First-principles data

Calculations on MnIr (P4/mmm, No. 123) (uniaxial [110] strain of -1.5%) with LAK yield a density of states within about 0.2 eV of the Fermi energy of 0.714 states/eV per atom, a mean Fermi velocity ⟨vF⟩ of 5.368 10⁵ m/s and a DOS spin polarization near EF of 17.31 %. Calculations on Zn3HgS2Se2 (P3m1, No. 156) with PET-OMAD-S (machine-learned potential) (remark: without LO-TO splitting) yield a highest Γ-point phonon frequency of 312 cm-1. With PBEsol+U, we obtain for FeCrO3 (R3c, No. 161) a volume per atom of 9.9 Å³/atom. Calculations on a sheet of GaInSSe with HSE06 (remark: doubtful) yield a valence band maximum below the vacuum level of 6.90 eV. With HSE06@PBE, we obtain for alpha-SnWO4 (ε_biax = +2.4% in the (010) plane) a theoretical E_gap of 2.63 eV. As measured, unstrained SnWO4 (α, Pnna) has a band gap of 1.7 eV (approximate). Calculations on Zn3MgS4 (P3m1, No. 156) (ε_biax = -0.75% in the (0001) plane) with PBEsol yield a strain energy Es of 1.000 meV per atom and an average in-plane stress (tensile positive) of -1.071 GPa. Calculations on InGaAl2O6 (R3) (+1.2% uniaxial strain along [0001]) with PBEsol yield a volume per atom of 9.8 Å³/atom. Calculations on Cd2Ca (P6/mmm, No. 191) with LDA yield a volume per atom of 24.0 Å³/atom. Calculations on Co3RhSi4 (R3, No. 146) with MACE-MPA-0 (machine-learned potential) yield a volume per atom of 11.4 Å³/atom. With LDA, we obtain for Ge4SSe3 (Pm, No. 6) ([001] axis strained by +1%, remaining dimensions unchanged) a strain energy Es of 0.502 meV per atom and a uniaxial normal stress (compression negative) of 0.745 GPa. With SevenNet-l3i5 (machine-learned potential), we obtain for Zn3CdS2Se2 (P3m1, No. 156) a formation energy from the elements of -0.69 eV per atom. Calculations on Rb4TiPtH12 (P-3m1) with HSE06 yield a theoretical minimum direct energy gap of 2.739 eV. Calculations on ScYSi (I4/mmm, No. 139) with PET-OMat-S (machine-learned potential) yield a volume per atom of 22.8 Å³/atom. Calculations on KGeAsCl2 (P-6m2, No. 187) with PET-OMat-S (machine-learned potential) yield a volume per atom of 30.6 Å³/atom. With PBE, we obtain for MnPtFe2 (I4/mmm, No. 139) (remark: not the ground state) a density of states within about 0.2 eV of the Fermi energy of 0.743 states/eV per atom, a mean Fermi velocity ⟨vF⟩ of 3.820 10⁵ m/s, a DOS spin polarization near EF of -38.24 % and a maximum spin magnetic moment on a single atom of 3.589 μB. Calculations on In3Ag3Mg2 (P-6m2, No. 187) (ε_biax = +2.4% in the (0001) plane) with LDA yield a volume per atom of 19.5 Å³/atom.